Calculated properties

| Compound | Symmetry | Method | F_vib(50 K) [meV atom⁻¹] | F_vib(100 K) [meV atom⁻¹] | F_vib(200 K) [meV atom⁻¹] | F_vib(298 K) [meV atom⁻¹] | F_vib(600 K) [meV atom⁻¹] | F_vib(1000 K) [meV atom⁻¹] |
|---|---|---|---|---|---|---|---|---|
| CH3KN2O | #61 | r²SCAN+rVV10 | 185 | 184 | 175 | 163 | 100 | -24 |
| KHg(CN)2I | #63 | r²SCAN+rVV10 | 66 | 60 | 36 | 3 | -136 | -375 |